DFT results

monoclinic ZrO2 (P21/c), C on O's site next to Ta on Zr's site, charge -1, on the O site with 4 Zr at 2.15 to 2.27 Å
functional: r2SCAN meta-GGA
Bader charge of one Zr atom 3.0 Å from the defect center: 2.57 e
mean Bader charge on 2 O atoms at 3.2 Å from the defect centre: -1.29 e
mean Bader charge on 2 O atoms at 3.4 Å from the defect centre: -1.30 e
Bader charge of one O atom 3.5 Å from the defect center: -1.36 e
Bader charge of one O atom 3.7 Å from the defect center: -1.36 e
Bader charge of one O atom 4.4 Å from the defect center: -1.31 e

alpha-Al2O3 (R-3c), Ga on Al's site next to Zr on Al's site, charge -1, atom: Zr with 6 O at 2.05 to 2.18 Å and 1 Ga at 2.52 Å, part of the defect
functional: r2SCAN meta-GGA
ground-state Bader charge of Zr: 2.31 e

a-HfO₂ functionalized with OH at 6.7 groups/nm², Zr atom (in C6H18N3Zr; bonded to 3 N, and to 3 O of the surface) of the adsorbed product of the step O-H* + Zr(NMe2)4 → O-Zr(NMe2)3* + HNMe2, adsorbed at an areal density of 0.84/nm²
functional: r²SCAN on r²SCAN+rVV10 geometries
remark: one small patch, and a learned potential made the glass; the product may have lower forms
ground-state Bader charge of Zr: 2.46 e
Zr Bader charge (core-hole state, incl. hole charge): 2.40 e
increase in the adsorbate's Bader electron population with the core hole (an overestimate of the charge transfer): 0.27